Simulation summary

rev-vdW-DF2 run on reaction NiO(tmeda)* → NiO* + tmeda* on Ni(111), tmeda: tetramethylethylenediamine (remark: the saddle has no imaginary mode on a rigid slab; DFT didn't follow the whole path) finished: Ni-N distance in the transition state (breaking bond) = 3.49 Å, net Bader charge on the adsorbate in the transition state = -0.53 e, zero-point correction to the forward barrier = -0.13 eV